Computed values

According to r2SCAN+rVV10, the band of the bend of CH bonded to two C (mixed with the C-C stretch of CH bonded to two C; the 2nd highest in wavenumber of 6 such; one mode per cell) at the reacting site after the step O-H* + SiPh(OMe)3 → O-SiPh(OMe)2* + MeOH on a-SiO2 (4.1 OH/nm²) (cell area 1.5 nm²) (remark: not checked against measurements; one small patch, and a learned potential made the glass; the product may have lower forms) has an IIR per cell (E ⊥ surface) of 1.5 km/mol.
At the GGA-PBEsol level, the band of the symmetric N-H stretch of NH2 bonded to Si (one mode per cell) at the reacting site before the step N-MoF5* + NH3 → N-MoF4(NH2)* + HF (earlier: MoF6 binds at N-H and loses F as HF; one surface proton had also moved) on (0001) surface of β-Si3N4 bearing 6.0 NH2 and 6.0 NH per square nanometer (cell area 1.5 nm²) (remark: not checked against measurements; rough, from few k-points) shows an integrated IR absorption intensity per cell, summed over both in-plane polarisations of 140 km/mol.
According to GGA-PBEsol, the band of the Si-H stretch of SiH bonded to three Si (4 modes per cell) at the reacting site before the step Si-H* + SiCl4 → Si-SiCl3* + HCl on hydrogen-terminated silicon (100)-(2×1) with one hydrogen atom at each end of every dimer (cell area 1.2 nm²) (remark: not checked against measurements; rough, from few k-points) has an integrated IR absorption intensity per cell, summed over both in-plane polarisations of 75 km/mol.